Computed values

According to r2SCAN meta-GGA, ZrW2O8 (Pmn21) has a mean on site force constant (Zr) of 337 N/m, a mean on site force constant (W) of 1035 N/m and a mean on site force constant (O) of 281 N/m. According to r2SCAN meta-GGA, CaBi(BO3)2 (R-3) has a mean on site force constant (Ca) of 121 N/m, a mean on site force constant (Bi) of 240 N/m, a mean on site force constant (B) of 572 N/m and a mean on site force constant (O) of 281 N/m. At the r2SCAN+rVV10 level, monoclinic K<sub>2</sub>Sb<sub>4</sub>S<sub>7</sub> (C2/c, no. 15) shows a mean on site force constant (K) of 31 N/m, a mean on site force constant (Sb) of 144 N/m and a mean on site force constant (S) of 102 N/m. According to r2SCAN meta-GGA, hexagonal nickel germanide (NiGe) (P6<sub>3</sub>/mmc, no. 194) has a mean on site force constant (Ni) of 150 N/m and a mean on site force constant (Ge) of 128 N/m.